Simulation summary

monoclinic HfO2 (space group P21/c), P on O's site, on the O site with 3 Hf neighbours at a mean 2.08 Å, net spin 0 μB at charge +7 and 1 μB at charge +6; r²SCAN (remark: it has rearranged away from the named sites; one charge is never the lowest (negative U); an unsure charge correction); ΔQ (+7/+6) 3.80 amu^½ Å; ΔR_max between charge states +7 and +6 0.51 Å